DFT results

r2SCAN ΔSCF on r2SCAN+rVV10 geometries predicts that a Mo atom (in a molecule with no bond to the surface; bonded to 4 N) of intact adsorbed Mo(NtBu)2(NMe2)2 on hydroxylated α-cristobalite SiO₂(101) (single silanols, 4.9 OH/nm²) (θ = 0.61 nm⁻²) (remark: not checked against measurements; less sure for a transition metal in a compound) has a core-level Mo 3d5/2 binding-energy shift (relative to Mo bonded to 4 N in gaseous Mo(NtBu)2(NMe2)2) of 0.86 eV, an initial-state part of the Mo 3d5/2 shift (relative to Mo bonded to 4 N in gaseous Mo(NtBu)2(NMe2)2) of 1.47 eV and a final-state (screening) part of the Mo 3d5/2 shift (relative to Mo bonded to 4 N in gaseous Mo(NtBu)2(NMe2)2) of -0.61 eV.
r2SCAN ΔSCF on r2SCAN+rVV10 geometries predicts that a Mo atom (in F4HMoO; bonded to 4 F and O, and to 2 O of the surface) of the adsorbed product of the step O-MoF5* + H2O → O-MoF4(OH)* + HF (earlier: MoF6 binds at O-H and loses F as HF) on non-crystalline InGaZnO₄ carrying 6.9 OH per nm² of surface (θ = 0.86 nm⁻²) (remark: not checked against measurements; one small patch, and a learned potential made the glass; the surface is metastable, as it has a lower form; the product may have lower forms; less sure, as electrons probably drifted into a level that the hole pulls down; less sure for a transition metal in a compound) has a Mo 3d5/2 chemical shift referenced to the molybdenum atom bonded to 6 F in the free MoF₆ molecule of -4.76 eV and an electronic relaxation part of the molybdenum 3d5/2 XPS shift, referenced to Mo attached to 6 F in MoF₆ vapour of -2.40 eV.
PBEsol ΔSCF on r2SCAN+rVV10 geometries predicts that a Mo atom (bonded to 4 N, and to 3 Mo of the surface) of intact adsorbed Mo(NMe2)4 on bare Mo(110) (coverage 0.89 per nm²) (remark: not checked against measurements; partly dissociated, with a bond stretched by over 18%; less sure for a transition metal in a compound) has a core-level Mo 3d5/2 binding-energy shift (relative to Mo bonded to 4 N in gaseous Mo(NMe2)4, after adding the adsorbate-free surface's work function) of -0.31 eV.
PBEsol ΔSCF on r2SCAN+rVV10 geometries gives a Mo atom (bonded to 2 O and 2 Cl, and to O of the surface) of intact adsorbed MoO2Cl2 on clean h-La₂O₃(0001) surface (θ = 0.83 nm⁻²) (remark: not checked against measurements; a little less sure, as it converged slowly; less sure for a transition metal in a compound) a Mo 3d5/2 core-level shift relative to Mo bonded to 2 O and 2 Cl in gas-phase MoO₂Cl₂ of -2.66 eV.